Simulation summary

compound	system	theory	remark	result
amorphous InGaZnO4	In atom (with a share of the trapped electrons; neighbours O at 2.11, 2.18, 2.49 and 2.52 Å; nearest metal Ga at 2.72 Å; 3.25 Å from the defect) at interstitial H (charge -1; as a hydroxyl; nearest metals Ga at 2.6 Å, Zn at 2.6 Å, Zn at 2.7 Å, In at 3.0 Å and Ga at 3.2 Å)	r2SCAN ΔSCF	not checked against measurements; a learned potential made the glass; it may ionize in a larger cell; metals trap two of the electrons, and in HSE06 such forms are almost never as stable as charge +1; includes a lasting rearrangement of the glass; without the cell's charged background, about 0.2 eV higher per unit of positive charge	In 3d XPS binding energy shift vs. the mean over In atoms in the defect-free film -0.75 eV
rutile-type TiO2 with 1 La on the Ti sublattice and 1 F on the O sublattice per 16-formula-unit cell	minimum-energy configuration among those examined, no residual stress, sp. gr. Cm, rutile parent-cell axes (a ≤ b)	DFT (PBEsol)	not checked against measurements; the rutile cell is partly reconstructed; the rutile cell can't hold a distortion that may lower it; undoped rutile TiO2 comes out much too soft; includes local shifts around the defects	mean Ti polar displacement ⟨u_a⟩ 0.050 Å; mean polar off-centring of titanium along the b axis 0.023 Å; mean Ti polar displacement ⟨u_c⟩ 0.000 Å
pristine Ru(0001)	reaction HfCp(NMe2)3 → C11H22HfN3* + H* (by C-H scission; HfCp(NMe2)3 = (cyclopentadienyl)tris(dimethylamido)hafnium) at a full inhibitor layer of trimethylamine (bound by NMe3 → C3H8N* + ½ H2; 3.2 per nm²), 1.57 nm² supercell, gas pressure 10 Pa	transition-state theory on r2SCAN+rVV10	not checked against measurements; an unconfirmed saddle; the inhibitors move aside, over an unknown barrier; with estimated vibrations	Arrhenius activation energy of the reaction from the adsorbed state at 250 °C 1.23 eV; log₁₀ of the Arrhenius prefactor for the surface reaction starting from the adsorbed state, in s⁻¹, at 250 °C 8.4; log10 of the forward rate constant from the adsorbed state (s⁻¹) at 250 °C -3.4; lg(k_rev/s⁻¹), T = 250 °C 8.5; log10 of the reaction probability at 250 °C -15.2
NH2NH on Ir(211)	-	rev-vdW-DF2	-	shortest N–Ir bond length between adsorbate and surface 2.10 Å; intramolecular N–H bond length of the adsorbed species 1.03 Å; d(N–N) in the adsorbate 1.47 Å
silicon (Si)	substitutional cobalt dopant, charge 0, spin 1/2, about C3v symmetry, nucleus: Si with 4 Si at 2.35 to 2.36 Å, 5.91 Å from the atom with the most spin, mean of 3 alike	PBEsol on HSE06 geometries	not fully relaxed; another electronic state than HSE06's; may be spin-contaminated; the isotropic part lacks core polarization	²⁹Si isotropic hyperfine coupling constant -17.0 MHz; A_dip(²⁹Si) (A∥ = A_iso + 2A_dip) -2.86 MHz
the reaction MoH* + H* → Mo* + H2* on Si-terminated tetragonal MoSi2(112)	-	harmonic transition-state theory on r2SCAN+rVV10//rev-vdW-DF2	the same calculation in rev-vdW-DF2 missed its lab check on barriers; probably too high; only an estimate, as no saddle converged	log10 k_fwd (s⁻¹ per site, unit coverages) at 200 °C 3.4; log10 k_fwd (s⁻¹ per site, unit coverages) at 300 °C 5.6; log10 k_fwd (s⁻¹ per site, unit coverages) at 400 °C 7.2; log10 of the backward rate constant in site⁻¹ s⁻¹ at 300 °C and unit coverages 12.1
gaseous AlF3(SMe2)	name: (dimethyl sulfide)trifluoroaluminium	binary-encounter-Bethe (BEB) theory on Hartree-Fock orbitals with an ωB97M-V threshold	not checked against measurements	12 eV total electron ionisation (EI) cross-section 0.113 Å²; 15 eV total electron ionisation (EI) cross-section 0.553 Å²; 20 eV total electron ionisation (EI) cross-section 2.58 Å²; 30 eV total electron ionisation (EI) cross-section 6.87 Å²; 50 eV total electron ionisation (EI) cross-section 11.1 Å²; 70 eV total electron ionisation (EI) cross-section 12.5 Å²
180-degree domain wall lying in (100) in ferroelectric Pca21 HfO2	tetragonal distortion pattern preserved, polar layers offset by half a unit cell, strain perpendicular to the polar axis of 0% along a and -1.5% along b	r2SCAN+rVV10	not checked against measurements	calculated bandgap energy (of a single domain, on the supercell's k-mesh) 4.99 eV; calculated bandgap energy (with the walls, on the supercell's k-mesh) 4.97 eV; ΔE_VBM relative to a single domain 0.03 eV; ΔE_c relative to a single domain 0.00 eV
gas-phase elimination of the OH⁻ anion from WO2(OH)2⁻ to leave WO2(OH)	-	ωB97M-V//ωB97X-D3(BJ)	not checked against measurements	dissociation energy D_0 4.50 eV
β-Si3N4(0001) with 6.0 NH2 and 6.0 NH per nm²	band of the twist of NH2 bonded to two Si (one mode per cell) at the reacting site after the step N-MoCl4* + NH3 → N-MoCl3(NH2)* + HCl (earlier: MoCl5 binds at N-H and loses Cl as HCl; one surface proton had also moved), 1.5 nm² cell	DFT (PBEsol)	not checked against measurements; the product may have lower forms	per-cell infrared absorption intensity for light polarized normal to the surface 2.0 km/mol
gaseous Ta(SH)4⁻	singlet, anion of: tetrakis(sulfanyl)tantalum	PBE0-D3(BJ)//ωB97X-D3(BJ)	a ground state's spin is unsure	singlet–triplet electronic energy gap (E_T − E_S) 0.07 eV
gaseous ReMe⁺	cation of: methylrhenium	ωB97M-V//ωB97X-D3(BJ)	-	ground-state 2S + 1 value 6